{"compound": "hydroxylated (001) face of anatase-phase TiO2 bearing 4.7 terminal OH groups per square nanometer", "system": "C atom (in C6H15O3Ti; bonded to 3 H and C; one of 3 alike) of the adsorbed product of the step O-H* + Ti(OEt)4 → O-Ti(OEt)3* + EtOH, surface coverage 0.78 nm⁻²", "method": "r²SCAN ΔSCF on r²SCAN+rVV10 geometries", "remark": "its lab check passed, but had no case like this; the real surface's full reconstruction is left out; the product may have lower forms", "core-level C 1s binding energy (from the vacuum level of the adsorbate-free surface, calibrated to one measured line) [eV]": 290.25}
{"compound": "amorphous InGaZnO4 with 6.9 OH per nm²", "system": "C atom (in C6H17HfN2O; bonded to 2 H, N and C; C-N 1.49 Å, C-C 1.52 Å) of the adsorbed product of the step O-Hf(NEtMe)3* + H2O → O-Hf(NEtMe)2(OH)* + HNEtMe (earlier: Hf(NEtMe)4 binds at O-H and loses NEtMe as HNEtMe), coverage 0.86 per nm²", "method": "r²SCAN ΔSCF on r²SCAN+rVV10 geometries", "remark": "its lab check passed, but had no case like this; one small patch, and a learned potential made the glass; the surface is metastable, as it has a lower form; the product may have lower forms", "core-level C 1s binding energy (from the vacuum level of the adsorbate-free surface, calibrated to one measured line) [eV]": 290.16}